{"compound": "Hf₂ZrNbN₄", "space_group": "Pmmm", "method": "HSE", "electronic DOS in a window of about ±0.2 eV centered on the Fermi energy [states/eV per atom]": 0.315}
{"compound": "MgTi₅", "space_group": "P-6m2", "method": "r²SCAN", "remark": "without LO-TO splitting", "highest-frequency Γ mode without LO–TO splitting [cm-1]": 275}